First-principles data

crystal  space group  case  method  result
BaAlGe  P-6m2  (10-11) surface, ending in Al over Ba  r2SCAN meta-GGA  workfunction 3.11 eV
CdGa4As4S  R3m  In atom occupying a Cd lattice site, in the growth that favours it most  r2SCAN with HSE06 band edges  energy of defect formation with the Fermi level at the gap centre 0.12 eV
C16H12K2O6  P21/c  self-trapped hole (STH)  r2SCAN+rVV10  EST 0.71 eV; trap level above the valence band edge 1.79 eV; distortion energy E_dist 1.08 eV
V2Te  P4/nmm  neutral Te vacancy, Te-rich  r2SCAN+rVV10  formation energy 0.87 eV